Computed values

HSE06 predicts that a near-interface N vacancy with incorporated F in the Si3N4/Si(001) stack (0.3 Å from interface 1 on the amorphous Si3N4 side) (remark: one site in one model; shallow levels aren't counted; the defect moves or rebonds away from this site; includes a wider rearrangement of the stack; its depth differs with its charge) has a stable charge with the Fermi level at the VBM of Si of 2 e and a stable charge with the Fermi level at the CBM of Si of 0.00 e.